When O₈Si₂SnTi (Pmmn, #59) is calculated with SevenNet-0 (machine-learned potential), the ΔEf is -2.4 eV atom⁻¹. When GaSn11 (Cm) is calculated with PBEsol, the ΔEf is 0.0 eV atom⁻¹. We ran PET-MAD-S 1.6 (machine-learned potential) on CdCu₂Se₄Si (I-4, #82) and found that its ΔEf is -0.5 eV atom⁻¹. We ran PBEsol on AuGaS₃ (Cc, #9) and found that its ΔEf is -0.2 eV atom⁻¹. We ran PBEsol on KLaSe₆Sn₂ (P4/mmm, #123) and found that its ΔEf is -0.8 eV atom⁻¹. When NaLi2CuTiSe4 (P-42m) is calculated with rVV10 (remark: doubtful: it includes the strain energy of another functional's geometry), the ΔEf is -1.0 eV atom⁻¹. When As₂Ga₄PSb (Cm, #8) is calculated with PET-OMAD-S (machine-learned potential), the ΔEf is -0.3 eV atom⁻¹. We ran r2SCAN on Ge₂HfO₈Si (P-1, #2) (remark: doubtful: it includes the strain energy of another functional's geometry) and found that its ΔEf is -2.5 eV atom⁻¹. When Co₄MnNi₃ (P-4m2, #115) is calculated with SCAN (remark: doubtful: it includes the strain energy of another functional's geometry), the ΔEf is 0.0 eV atom⁻¹. We ran r2SCAN on TaW2MoTe8 (Pmm2) (remark: doubtful: it includes the strain energy of another functional's geometry) and found that its ΔEf is -0.2 eV atom⁻¹. We ran rev-vdW-DF2 on Ge3Ga2Te6 (R3m) and found that its ΔEf is -0.1 eV atom⁻¹. We ran r²SCAN+rVV10 on MoSe₃TeW (P1, #1) and found that its ΔEf is -0.5 eV atom⁻¹. We ran RPBE on barium iron tantalate (P4/mmm, #123) (remark: doubtful: it includes the strain energy of another functional's geometry) and found that its ΔEf is -2.3 eV atom⁻¹. When Mn6IrNi (P4/mmm) is calculated with PBEsol (remark: doubtful), the ΔEf is 0.0 eV atom⁻¹. When BiO₃Sc (R32, #155) is calculated with PBEsol, the ΔEf is -2.3 eV atom⁻¹. When CrGa₂O₈Sr₃ (P2₁, #4) is calculated with PBE+U, the ΔEf is -2.7 eV atom⁻¹. When Cd₅Pd₅Sr₂ (P-6m2, #187) is calculated with PET-OMat-S (machine-learned potential), the ΔEf is -0.4 eV atom⁻¹. When magnesite (magnesium carbonate) is calculated with LDA (remark: doubtful: it includes the strain energy of another functional's geometry), the ΔEf is -2.3 eV atom⁻¹. Experimentally, it has a formation enthalpy of -1095.8 kJ/mol (magnesite, 298.15 K). We ran LAK on Al₇InN₈ (P3m1, #156) (remark: doubtful: it includes the strain energy of another functional's geometry) and found that its ΔEf is -1.4 eV atom⁻¹. We ran PBE on Sb₄SeTe₂ (R-3m, #166) (remark: doubtful: it includes the strain energy of another functional's geometry) and found that its ΔEf is -0.1 eV atom⁻¹. We ran LDA on AsSbSe₃ (Pnma, #62) and found that its ΔEf is -0.1 eV atom⁻¹. When HfNbV2O8 (C2/m) (spins ferromagnetic) is calculated with PBEsol (remark: doubtful: it includes the strain energy of another functional's geometry), the ΔEf is -2.7 eV atom⁻¹. We ran LDA on Au4Ge3Si3 (P-6m2) (remark: doubtful: it includes the strain energy of another functional's geometry) and found that its ΔEf is 0.1 eV atom⁻¹. We ran PBEsol on MgZnW2O8 (P2) (remark: doubtful: it includes the strain energy of another functional's geometry) and found that its ΔEf is -2.2 eV atom⁻¹.